First-principles data

At the r2SCAN level, an O atom (bonded to 2 In and 1 Zn; 3.48 Å from the defect) at an O vacancy (charge +2; the missing O was bonded to 2 In, 1 Ga and 1 Zn; nearest metals In at 2.1 Å, Zn at 2.3 Å, Ga at 2.5 Å, In at 2.7 Å and In at 3.4 Å) in amorphous indium gallium zinc oxide with an atomic ratio of In:Ga:Zn = 4:2:3 (remark: not checked against measurements; a learned potential made the glass; without the cell's charged background, about 0.2 eV higher per unit of positive charge; with the core hole its sign may differ) shows an initial-state O 1s binding-energy shift (relative to its element's mean in the defect-free film) of -0.06 eV and an initial-state O 1s binding-energy shift (relative to the same atom without the defect) of 0.13 eV.
At the r2SCAN level, an O atom (bonded to 3 In; 2.75 Å from the defect) at an O vacancy (charge 0; the missing O was bonded to 3 In; nearest metals In at 1.6 Å, In at 2.2 Å, In at 2.6 Å, In at 2.8 Å and Ga at 3.0 Å) in a-InGaO (In:Ga = 3:1) (remark: such values missed their lab check; a learned potential made the glass) shows a quadrupole coupling C_Q of ¹⁷O of 5.34 MHz and a field-gradient asymmetry η of 0.27.
According to LAK on r2SCAN geometries, an O atom (bonded to 3 In; 3.09 Å from the defect) at an O vacancy holding two H (charge +2; as one H on metal and a hydroxyl; the missing O was bonded to 3 In and 1 Ga; nearest metals In at 2.1 Å, In at 2.2 Å, Ga at 2.4 Å, In at 2.4 Å and Ga at 3.7 Å) in amorphous indium gallium zinc oxide with an atomic ratio of In:Ga:Zn = 3:2:1 (remark: such values missed their lab check; a learned potential made the glass) has a quadrupole coupling C_Q of ¹⁷O of 4.91 MHz.
At the r2SCAN level, Be on Si's site in ZrSiO4 (I41/amd) (remark: this charge state isn't settled) shows a distance from the Be atom to its nearest neighbour, O (charge +1) of 1.49 Å and a displacement of the Be atom from the lattice site (charge +1) of 0.37 Å.
At the r2SCAN level, one S atom captured by the Ta monovacancy in tantalum carbide TaC (Fm3̄m) (S coordinated by 5 Ta and 6 C, host C displaced from the lattice sites) shows a Bader charge of S of -1.16 e and a Bader volume of S of 16.3 Å³.
At the rev-vdW-DF2//r2SCAN+rVV10 level, the etch step (*Si)(*SiH)2SiH → the surface without it + SiH2(g) (SiH2 leaving, with its neighbour's H) on (110) surface of silicon with every outermost atom terminated by a single hydrogen atom (supercell cross-section 1.25 nm²) (remark: r2SCAN+rVV10 missed its lab check on desorption; for the first to leave a perfect terrace) shows a reaction energy (to the separated products) of 5.21 eV.
According to HSE06, O vacancy with added H near the amorphous HfO₂/amorphous Al₂O₃ interface (0.1 Å from interface 1 on the amorphous Al₂O₃ side) (remark: one site in one model; the passivant doesn't stay bonded at the defect; the defect moves or rebonds away from this site) has a net spin moment (charge state +4) of 1 μB, a length of the H atom's shortest bond, to O (charge state +4) of 0.968 Å, an intrinsic atomic orbital (IAO) charge of the H atom (charge state +4) of 0.40 e and a largest Hirshfeld spin of one atom, on O (charge state +4) of 0.67 μB.
According to rev-vdW-DF2, dmap adsorbed on Al-terminated θ-CuAl2(001) precovered with 10.9 O per nm² (1.83 nm² cell, dmap: 1-dimethylamino-2-propoxide) (remark: the surface itself rearranges; the layer has a lower arrangement that the search missed) has a shortest bond from adsorbate O to surface Al of 1.89 Å, a shortest bond from adsorbate N to surface Al of 2.18 Å, a C-C bond length within the adsorbate of 1.52 Å, a C-O bond length within the adsorbate of 1.46 Å and a C-N bond length within the adsorbate of 1.49 Å.
According to r2SCAN ΔSCF on r2SCAN+rVV10 geometries, a C atom (in C6H16NSi; bonded to H, 2 C and N; one of 2 alike) of reacted SiH3(NiPr2) (split into C6H16NSi (on Al and O) and H (on Al)) on pristine (0001) facet of α-phase Al₂O₃ (at a coverage of 0.73/nm²) (remark: not checked against measurements; other products may be lower) has a core-level C 1s binding-energy shift (relative to C bonded to H, N and 2 C in gaseous SiH3(NiPr2)) of -0.02 eV.
At the r2SCAN level, ferroelectric ZrO₂ (space group Pca2_1) doped with aluminum at 12.5% of the cation sites in clusters of neighboring atoms and compensated by vacancies at 3.12% of the oxygen sites (Zr₂₈Al₄O₆₂ cell at zero stress, coherent polarization reversal along the Pbcm pathway, O ions moving across the cation planes) (remark: the same calculation in r2SCAN+rVV10 missed its lab check; real films switch at far lower fields) shows an intrinsic coercive field from the path's steepest slope (forward) of 15.2 MV/cm and an intrinsic coercive field from the path's steepest slope (backward) of 13.2 MV/cm.
According to PBEsol on HSE06 geometries, Mo on In's site in bixbyite In2O3 (Ia-3) (charge +2, spin 1/2, on the In site with 6 O at a mean 2.19 Å, about C2 symmetry) has a net spin on all the In atoms of 0.11 electrons, a net spin on all the Mo atoms of 0.63 electrons and a net spin on all the O atoms of 0.26 electrons.
At the ωB97M-V/SMD//B3LYP-D4 level, the aqueous cleavage of the Zr-O bond of ZrF3-OSi(OH)3 (a cluster model of a silicate of Zr) by HF with H3O⁺ (3 further explicit waters, etchant at 1 mol/L, its parts already together, a path on which the metal first binds the new group) (remark: this method missed its lab check; includes the metal's uptake of water; the metal may hold too few waters; forms with a further bridge, which can be much lower, were left out) shows a Gibbs energy of the reactant complex relative to the separated reactants (25 °C) of -53.1 kJ/mol, a Gibbs energy of the first transition state relative to the separated reactants (Zr-F forms, 25 °C) of -26.3 kJ/mol, a Gibbs energy of the first intermediate relative to the separated reactants (with the bond whole and a new group other than water on the metal, 25 °C) of -27.6 kJ/mol, a Gibbs energy of the second intermediate relative to the separated reactants (with the bond whole and a new group other than water on the metal, 25 °C) of -69.5 kJ/mol, a Gibbs energy of the third transition state relative to the separated reactants (H transfer, 25 °C) of -62.3 kJ/mol and a Gibbs energy of the third intermediate relative to the separated reactants (with the bond whole and a new group other than water on the metal, 25 °C) of -67.7 kJ/mol.
According to optB88-vdW on rev-vdW-DF2 geometries, an ordered monolayer of the amine C12H27N (R-NH2 → RNH2*, R = dodecyl) on bare AlN(101̄0) surface (areal density 2.59 nm⁻², 2-molecule supercell) (remark: this kind of calculation missed its lab check; such changes were mostly too negative; protons moved, so the layer isn't quite the equation's product) has a change in work function on coating (the step in the vacuum level, with no band bending) of -0.94 eV.
At the r2SCAN with semicore states level, an O atom (bonded to 2 In and 2 Ga at 1.88 to 2.41 Å) in a-InGaO (In:Ga = 2:1) (defect-free, melt-quenched sample 5) (remark: such values missed their lab check; a learned potential made the glass) shows a quadrupole coupling C_Q of ¹⁷O of 2.28 MHz.
According to r2SCAN, the In–vacancy pair moving on the Ta sublattice in bcc Ta (path: the lowest for long-range travel) has a migration barrier of 0.97 eV.
According to rev-vdW-DF2, an ordered monolayer of the carboxylic acid C7HF5O2 (R-COOH → RCOO* + H*, R = pentafluorophenyl, H* on a surface anion) on clean (001) surface of monoclinic HfO₂ (areal density 1.9 nm⁻², 1-molecule supercell) (remark: not checked against measurements; the surface may rebuild to a lower form; the reference surface relaxed to a lower form) has a reaction energy per molecule (from the uncoated surface and the gas, negative if favourable) of -3.00 eV and a reaction energy per area (from the uncoated surface and the gas, negative if favourable) of -5.7 eV/nm².
At the optB88-vdW//rev-vdW-DF2 level, the reaction HCOOH* → HCO* + OH* on Rh(211) precovered with 1.7 (MeCp) per nm² (cell cross-section 1.78 nm^2) (remark: the same calculation in rev-vdW-DF2 missed its lab check on clean surfaces' barriers; the layer has a lower arrangement that the search missed; the clean surface's cell may differ in width) shows an energy of the transition state less that on the clean surface, both relative to the gas of -0.17 eV.
According to BEEF-vdW on rev-vdW-DF2 geometries, an ordered monolayer of the phosphonic acid C12H11O3P (R-PO(OH)2 → RPO3H* + ½ H2, R = biphenyl-4-yl) on unmodified iridium (111) (areal density 4.49 nm⁻², 2-molecule supercell) (remark: not checked against measurements; a thicker slab probably binds a little more strongly) has a reaction energy per molecule (from the uncoated surface and the gas, negative if favourable) of -1.04 eV.
According to HSE06, the Ti_Zr–Oᵢ center in monoclinic ZrO₂ (charge -1, spin 1/2, about C1 symmetry, nucleus: O with 1 O at 2.04 Å and 3 Zr at 2.09 to 2.22 Å, 2.04 Å from the atom with the most spin) (remark: this charge is never the stable one) has an isotropic ¹⁷O hyperfine coupling a of -53.1 MHz, an axial ¹⁷O hyperfine coupling b (A∥ = a + 2b) of -65.8 MHz, a quadrupole coupling eQVzz/h of ¹⁷O of -4.35 MHz, a field-gradient asymmetry η of 0.32, a net spin on the atom (in its Voronoi cell) of 0.392 electrons and a net s spin on the atom (in its PAW sphere) of 0.009 electrons.
According to r2SCAN, Fe on Al's site in rhombohedral LaAlO3 (R-3c) (net spin 5 μB at charge 0 and 4 μB at charge -1) (remark: such values missed their lab check) has an emission width at 0 K (hole capture at charge -1) of 0.50 eV.
According to CCSD(T)//ωB97X-D3(BJ), the protonolysis reaction BF₂CH₃(g) + HF(g) → BF₃(g) + CH₄(g) has a reaction enthalpy at 298 K of -125.8 kJ/mol.
According to HSE06 ΔSCF on r2SCAN geometries, an O atom (of a hydroxyl; neighbours Ga at 1.86 Å (which has 5 O), In at 2.26 Å (6 O); H at 0.982 Å; 0.98 Å from the defect) at interstitial H (charge +1; as a hydroxyl; nearest metals Ga at 2.3 Å, Ga at 2.5 Å, Ga at 2.7 Å, In at 2.9 Å and In at 3.1 Å) in a-InGaO (In:Ga = 1:5) (remark: a learned potential made the glass; without the cell's charged background, about 0.2 eV higher per unit of positive charge) has a core-level O 1s binding-energy shift (relative to its element's mean in the defect-free film) of 0.70 eV.
At the optB88-vdW//rev-vdW-DF2 level, the dissociation of adsorbed HCOOH into adsorbed CHOH and O on the Ru(0001) surface precovered with 1.9 MeCp ligands per nm² (cell cross-section 1.59 nm^2) (remark: the same calculation in rev-vdW-DF2 missed its lab check on clean surfaces' barriers; an adsorbed state may be short-lived) shows a reverse activation barrier from the separately adsorbed products of 1.25 eV.
According to r2SCAN, an O atom (bonded to 3 In and 1 Ga; to 2 In and 1 Ga without the defect; 2.63 Å from the defect) at an O vacancy holding one H (charge +1; as H on metal; the missing O was bonded to 1 In, 2 Ga and 1 Zn; nearest metals Ga at 1.8 Å, Zn at 2.2 Å, In at 2.4 Å, Ga at 3.1 Å and Zn at 3.5 Å) in amorphous In-Ga-Zn oxide (In:Ga:Zn = 2:3:1) (remark: such values missed their lab check; a learned potential made the glass; includes a lasting rearrangement of the glass) has a quadrupole coupling C_Q of ¹⁷O of -4.16 MHz and a field-gradient asymmetry η of 0.84.
At the r2SCAN on HSE06 geometries level, the F_O–Y_Zr center in hafnium zirconium oxide HfZrO₄ (Pc) (polar orthorhombic phase, Hf and Zr in alternate (001) planes, charge -1, spin 1/2, on the O site with 1 Hf and 2 Zr at a mean 2.11 Å, about C1 symmetry, nucleus: Zr with 7 O at 2.07 to 2.22 Å, 3.33 Å from the atom with the most spin) (remark: hardly checked against measurements for such a metal; this charge is never the stable one; the orbital term is left out, and may be large; the isotropic part lacks core polarization; in a test radical the isotropic part was over 25% off the all-electron value) shows an axial ⁹¹Zr hyperfine coupling b (A∥ = a + 2b) of -3.38 MHz.
According to HSE06 on r2SCAN geometries, F-43m AlAs with [Sn_Al] = 1.4×10²¹ cm⁻³ (6.25% of Al sites) (neutral dopants in a periodic supercell, undoped r2SCAN lattice parameters, without SOC) (remark: not checked against measurements) has a Fermi level above the conduction band edge (undoped host with as many electrons in rigid bands) of 0.499 eV and a density of states at the Fermi level (undoped host with as many electrons in rigid bands) of 5e+21 per eV per cm³.
According to r2SCAN molecular dynamics, one impact of a neutral 25 eV O atom on reconstructed clean β-Si₃N₄(0001) (incidence along the surface normal, lateral distance 1.78 Å to the N atom 0.8 Å below the top and 0.46 Å to the Si atom 1.9 Å below the top, slab temperature 0 K) (remark: one trajectory, not a mean) has a greatest depth of the O (below the host's highest atom, negative above it) of 0.96 Å, a closest approach of the projectile to any N atom of 1.66 Å, a closest approach of the projectile to any Si atom of 1.11 Å, a greatest recoil energy of any of the slab's Si atoms of 13.53 eV and a greatest recoil energy of any of the slab's N atoms of 6.98 eV.
At the LAK on r2SCAN geometries level, an O atom (neighbours Ga at 1.93 Å (which has 4 O), In at 2.12 Å (4 O), In at 2.18 Å (5 O), In at 2.42 Å (6 O); 2.65 Å from the defect) at an O vacancy with one H 4.3 Å away (charge -1; as H on metal; the missing O was bonded to 1 In and 2 Ga; the metals nearest to the vacant site are Ga at 1.6 Å, Ga at 1.7 Å, In at 1.8 Å, Ga at 2.7 Å and Ga at 4.2 Å) in amorphous In-Ga oxide (In:Ga = 1:1) (remark: such values missed their lab check; a learned potential made the glass; metals trap two of the electrons, and in HSE06 such forms are almost never as stable as charge +1) shows a quadrupole coupling C_Q of ¹⁷O of 2.95 MHz and a field-gradient asymmetry η of 0.24.
According to r2SCAN + Landauer transport, O solute at the fcc Al Σ3 (112)[11̄0] STGB (interstitial, 1.28 solute atoms/nm²) (remark: this method missed its lab check on pure metals' clean boundaries; may not be converged) has a specific resistance added to the clean boundary's of 0.081 fΩ m², a specific resistance of 0.420 fΩ m², a mean electron reflection probability of 37.3 % and a Landauer conductance per area of 0.8887 ×10¹⁵ S/m².
According to LAK with a full core hole on r2SCAN geometries, an O atom (neighbours Ga at 1.92 Å (which has 4 O), In at 2.11 Å (5 O), In at 2.14 Å (6 O), Ga at 2.23 Å (6 O)) in a-InGaO (In:Ga = 1:2) (quenched, defect-free, sample ID 2, 1 eV broadening applied, energy calibrant: measured ZnO peak) (remark: such values missed their lab check; a learned potential made the glass) has an onset of the O K-edge absorption (where the cross-section reaches 0.25 Mb) of 532.26 eV, a centroid of the O K-edge absorption (over 528 to 548 eV) of 538.73 eV, a peak energy of the O K-edge absorption (1st of 3 peaks) of 533.8 eV, a peak energy of the O K-edge absorption (2nd of 3 peaks) of 538.3 eV and a peak energy of the O K-edge absorption (3rd of 3 peaks) of 545.0 eV.
According to HSE06 ΔSCF on r2SCAN+rVV10 geometries, a Cl atom (in C2H6ClSi; bonded to Si, and to Si of the surface) of reacted SiMe3Cl (split into C2H6ClSi (on C and Si) and CH3 (on Si)) on bare 4H-SiC(11-20) (coverage 0.93 per nm²) (remark: not checked against measurements; other products may be lower) has a core-level Cl 2p3/2 binding-energy shift (relative to Cl bonded to Si in gaseous SiMe3Cl) of 0.53 eV.
At the PBEsol level, the band of the Si-O stretch of OH bonded to Hf and Si (one mode per cell) at the reacting site after the step O-H* + HfI4 → O-HfI3* + HI on α-cristobalite SiO2(101) with 4.9 single silanols per nm² (1.6 nm² cell) (remark: such values missed their lab check in r2SCAN+rVV10; the product may have lower forms; less sure, as it couples to atoms that were held) shows a harmonic wavenumber of 796 cm-1.